Computed values

When K3ScV2O8 (P-3m1) is calculated with DSH, the calculated minimum direct band gap is 6.988 eV.
We ran DFT (PBEsol) on LaAg3Si2 (lanthanum silver silicide) (Cmmm) and found that its ΔHf is -0.25 eV/atom.
When ordered Cd0.6Hg0.2Zn0.2S0.2Te0.8 (Cm) is calculated with DFT (PBEsol), the average volume per atom is 30.8 Å³/atom.
We ran DFT (PBEsol) on YCdRbBr5Cl (P1) and found that its average volume per atom is 36.1 Å³/atom.